First-principles data

La5In2Si (space group Pbam) / r²SCAN / stiffness coefficient c11 52.7 GPa / stiffness coefficient c12 21.2 GPa / stiffness coefficient c13 39.1 GPa / stiffness coefficient c22 80.8 GPa / stiffness coefficient c23 34.5 GPa / stiffness coefficient c33 94.6 GPa
Pd2Ge (space group I4/mmm) / r²SCAN / stiffness coefficient c11 194 GPa / stiffness coefficient c12 156 GPa / stiffness coefficient c13 129 GPa / stiffness coefficient c33 174 GPa / stiffness coefficient c44 46.4 GPa / stiffness coefficient c66 78.6 GPa
KGa(SeO3)2 (space group Pnma, orthorhombic) / r²SCAN / stiffness coefficient c11 68.0 GPa / stiffness coefficient c12 30.8 GPa / stiffness coefficient c13 25.7 GPa / stiffness coefficient c22 186 GPa / stiffness coefficient c23 27.4 GPa / stiffness coefficient c33 45.9 GPa
Ca5AuGa2 (space group I4/mcm, tetragonal) / r²SCAN / stiffness coefficient c11 39.9 GPa / stiffness coefficient c12 38.2 GPa / stiffness coefficient c13 32.5 GPa / stiffness coefficient c33 38.5 GPa / stiffness coefficient c44 14.4 GPa / stiffness coefficient c66 23.5 GPa